Simulation summary

DFT-r2SCAN gives BaBiO6SbSr in R3 a net spin moment of 0.00 μB per atom.
DFT-r2SCAN predicts that Y2Mo3O12 (yttrium molybdate) in C2/c has a net spin moment of 0.00 μB per atom.
DFT-r2SCAN predicts that CeInNi in P-62m (remark: the magnetic order is undecided) has a net spin moment of 0.22 μB per atom.
DFT-r2SCAN gives AsMg3Rh4 in Im-3m a net spin moment of 0.00 μB per atom.
DFT-r2SCAN gives MnMoV4 in P4/mmm a net spin moment of 0.00 μB per atom.
DFT-r2SCAN predicts that Sc5GeTe4 in C2/m has a net spin moment of 0.00 μB per atom.
DFT (LDA) predicts that GeV5 in Cmmm has a net spin moment of 0.00 μB per atom.
OFR2 gives Pd4S (tetrapalladium sulfide) in P-421c a net spin moment of 0.00 μB per atom.